Simulation summary

We ran r²SCAN on gallium aluminum oxide (GaAlO<sub>3</sub>) [R32, No. 155] and found that its ordinary index of refraction n<sub>o</sub> (E ⊥ c) is 1.886 and its refractive index for light polarized along the c axis is 1.862. We ran r²SCAN on magnesium beryllium sulfide (MgBeS<sub>2</sub>) [I-42d, No. 122] and found that its ordinary index of refraction n<sub>o</sub> (E ⊥ c) is 2.091 and its refractive index for light polarized along the c axis is 2.088. We ran r²SCAN on CuAlTeS [I2<sub>1</sub>2<sub>1</sub>2<sub>1</sub>, No. 24] and found that its n<sub>a</sub> is 2.724, its n (E ∥ b) is 2.713 and its refractive index for light polarized along the c axis is 2.737. When Cu<sub>2</sub>Al<sub>2</sub>Te<sub>3</sub>S [C2, No. 5] is calculated with r2SCAN and r2SCAN+rVV10, the refractive index for light polarized at θ = 75° from z and φ = 0° from x is 2.846 and the refractive index for light polarized at θ = 15° from z and φ = 180° from x is 2.856. When GaSi<sub>3</sub>C<sub>3</sub>N [Pm, No. 6] is calculated with r²SCAN, the n (E ∥ b) is 2.484, the refractive index for light polarized at θ = 2° from z and φ = 0° from x is 2.490 and the refractive index for light polarized at θ = 88° from z and φ = 180° from x is 2.543. In experiments on CuAlS2 (chalcopyrite, I-42d), the refractive index is 2.4. When CuAlS2 [P-4m2] is calculated with r²SCAN, the ordinary index of refraction n<sub>o</sub> (E ⊥ c) is 2.416 and the refractive index for light polarized along the c axis is 2.493.